Computed values

* SrPd2AlSn (space group P4/nmm): r2SCAN meta-GGA CIELAB lightness L* 81, CIELAB red-green coordinate a* 3, CIE 1976 b* coordinate 9, chroma (C*ab) 9
* EuGdMg2 (space group P4/mmm): r2SCAN meta-GGA CIELAB lightness L* 74, CIELAB red-green coordinate a* 0.00, CIE 1976 b* coordinate 1, chroma (C*ab) 1
* AgRh4Te8 (space group F-43m): r2SCAN+rVV10 CIELAB lightness L* 72, CIELAB red-green coordinate a* 1, CIE 1976 b* coordinate -2, chroma (C*ab) 2
* Zr2V3Fe (space group R-3m): r2SCAN meta-GGA CIELAB lightness L* 83, CIELAB red-green coordinate a* 0.00, CIE 1976 b* coordinate 4, chroma (C*ab) 4